First-principles data

A (101̄2)-oriented surface of hexagonal niobium disilicide (P6₄22, No. 181) (outer planes as cut: Si/NbSi/Nb/NbSi at depths of 0.0/0.4/0.8/1.3 Å) was studied in r²SCAN+rVV10//rev-vdW-DF2 (remark: not checked against measurements), where its workfunction equals 4.27 eV. When NbSi2 (P6222) is measured, the work function is 4.34 eV. Within DFT (PBEsol), Sb-doped Ru(0001) with 0.25 ML Sb substituted in the surface layer (remark: the added element's arrangement is assumed) is found to have a workfunction of 4.60 eV. The (2 2 1̄) surface plane of cubic ruthenium aluminide (Pm3̄m, No. 221) (off-axis (110), non-reconstructed, step termination of lowest PBEsol energy at midpoint μ, min. coordination 7 at Al, aluminum surplus of 0.5 atoms/period after accounting for bulk and terraces) was studied in DFT (PBEsol) (remark: not checked against measurements), where its workfunction equals 4.65 eV. A (833)-oriented surface of cubic molybdenum (Im3̄m, No. 229) (miscut from (211), without reconstruction) was studied in r²SCAN+rVV10 on rescaled PBEsol geometries (remark: not checked against measurements), where its workfunction equals 4.05 eV. In experiments on Mo (bcc, Im-3m), the work function is 4.27 eV. A (331)-oriented surface of nickel disilicide (fluorite structure, unreconstructed, stoichiometric, vicinal to (111), terraces terminated by a complete Si-Ni-Si trilayer, most stable edge termination in PBEsol at mid-range chemical potentials, lowest-coordinated atom 6-fold Ni) was studied in LDA on rescaled PBEsol geometries (remark: not checked against measurements), where its workfunction equals 4.88 eV. A (213)-oriented surface of tetragonal tantalum trialuminide (I4/mmm, No. 139) (outer planes as cut: Al/Ta/Al/Al at depths of 0.0/0.4/0.7/1.1 Å, axes: 3.8 × 3.8 × 8.6 Å) was studied in rev-vdW-DF2 (remark: not checked against measurements), where its workfunction equals 4.44 eV. As measured, Al3Ta (phase not stated) has a work function of 3 eV (1500 K, approximate). Within RPBE//rev-vdW-DF2, a (012)-oriented surface of orthorhombic Rh₂Si (Pnma, No. 62) (outer planes as cut: Rh/Rh/Si/Si at depths of 0.0/0.1/0.3/0.5 Å, axes: 5.5 × 3.9 × 7.4 Å) (remark: not checked against measurements) is found to have a workfunction of 4.47 eV. A (101̄0)-oriented surface of trigonal Ni₂Al₃ (P3̄m1, No. 164) (outer planes as cut: AlNi/AlNi/Al/AlNi at depths of 0.0/1.2/2.3/3.5 Å, axes: 4.0 × 4.0 × 4.9 Å) was studied in RPBE//rev-vdW-DF2 (remark: not checked against measurements), where its workfunction equals 4.21 eV. Within RPBE//rev-vdW-DF2, a (102)-oriented surface of orthorhombic dinickel silicide (Pnma, No. 62) (outer planes as cut: Ni/Ni2/Ni/Ni at depths of 0.0/0.5/0.7/0.8 Å, axes: 5.0 × 3.7 × 7.0 Å) (remark: not checked against measurements) is found to have a workfunction of 4.43 eV. In the lab, Ni2Si (Pnma) shows a work function of 4.9 eV. Within r²SCAN+rVV10//rev-vdW-DF2, a (103)-oriented surface of tetragonal titanium trialuminide (I4/mmm, No. 139) (outer planes as cut: Al/Al/Al/Ti at depths of 0.0/0.6/1.1/1.7 Å, axes: 3.8 × 3.8 × 8.6 Å) (remark: not checked against measurements) is found to have a workfunction of 3.94 eV. the (111) surface of rhodium covered by one quarter of a monolayer of carbon was studied in DFT (PBEsol) (remark: the added element's arrangement is assumed), where its workfunction equals 5.70 eV. A (101)-oriented surface of tetragonal zirconium trialuminide (I4/mmm, No. 139) (outer planes as cut: Al/Al/Al/Al at depths of 0.0/0.5/1.0/1.5 Å, number 2 by rising energy of 2 such terminations, which differ deeper down, axes: 4.0 × 4.0 × 17.3 Å) was studied in r²SCAN+rVV10//rev-vdW-DF2 (remark: not checked against measurements), where its workfunction equals 4.15 eV. In the lab, ZrAl3 (phase not stated) shows a work function of 3.31 eV (1400 K, approximate).